Computed values

LaNi2Si2 (space group I4/mmm), interstitial He
functional: r2SCAN
remark: in a cell of 15 atoms
interstitial helium binding energy: -2.12 eV
ΔV on adding one He atom: 9.7 Å³

hexagonal titanium(IV) nitride (Ti3N4) (space group P63/m, #176), He_i defect
functional: r2SCAN
remark: in a cell of 28 atoms
interstitial helium binding energy: -0.05 eV
ΔV on adding one He atom: 4.0 Å³

Hf2RuPdAs2 (space group I-42d), interstitial He
functional: r2SCAN
interstitial helium binding energy: -1.08 eV
ΔV on adding one He atom: 2.6 Å³
change in total magnetization of the cell upon insertion of one He atom: 0.00 μ_B

monoclinic magnesium pyrovanadate (Mg2V2O7) (space group C2/m, #12), He_i defect
functional: r2SCAN
interstitial helium binding energy: -0.65 eV
ΔV on adding one He atom: 3.1 Å³
change in total magnetization of the cell upon insertion of one He atom: 0.00 μ_B

ZrAs2O7 (space group P21), interstitial He
functional: r2SCAN
remark: in a cell of 20 atoms
interstitial helium binding energy: -0.16 eV
ΔV on adding one He atom: 1.5 Å³

Nb2C (space group P-3m1), interstitial He
functional: r2SCAN
interstitial helium binding energy: -3.31 eV
ΔV on adding one He atom: 4.7 Å³
change in total magnetization of the cell upon insertion of one He atom: 0.00 μ_B

monoclinic ordered Ga0.75Al1.25O3 (space group C2/m, #12), He_i defect
functional: r2SCAN
interstitial helium binding energy: -1.23 eV
ΔV on adding one He atom: 3.7 Å³
change in total magnetization of the cell upon insertion of one He atom: 0.00 μ_B

orthorhombic Mg2Zr5N8 (space group F222, #22), He_i defect
functional: r2SCAN
interstitial helium binding energy: -0.65 eV
ΔV on adding one He atom: 1.8 Å³
change in total magnetization of the cell upon insertion of one He atom: 0.00 μ_B

triclinic Y5Pd14 (space group P-1, #2), He_i defect
functional: r2SCAN
remark: in a cell of 19 atoms
interstitial helium binding energy: -1.08 eV
ΔV on adding one He atom: 3.8 Å³

cubic La3N4H3 (space group Fm-3m, #225), He_i defect
functional: r2SCAN
interstitial helium binding energy: -0.11 eV
ΔV on adding one He atom: 4.5 Å³
change in total magnetization of the cell upon insertion of one He atom: 0.00 μ_B

tetragonal Sc2Os (space group I4/mcm, #140), He_i defect
functional: r2SCAN
interstitial helium binding energy: -1.88 eV
ΔV on adding one He atom: 5.7 Å³
change in total magnetization of the cell upon insertion of one He atom: 0.00 μ_B

orthorhombic RbZrTi4NbSi10Sb2 (space group Imm2, #44), He_i defect
functional: r2SCAN
interstitial helium binding energy: -0.90 eV
ΔV on adding one He atom: 7.6 Å³
change in total magnetization of the cell upon insertion of one He atom: 0.00 μ_B